Simulation summary

Formula; Symmetry; Theory; Result
hexagonal cadmium(II) oxide; P6₃/m, hexagonal; DFT-r2SCAN; E(VB) − E(VB−1) 0.17 eV
NZP-type potassium zirconium phosphate; -; DFT-r2SCAN; "mean Bader effective charge Q_B of K 0.90 e; mean Bader effective charge Q_B of Zr 2.83 e; mean Bader effective charge Q_B of P 3.91 e; mean Bader effective charge Q_B of O -1.52 e"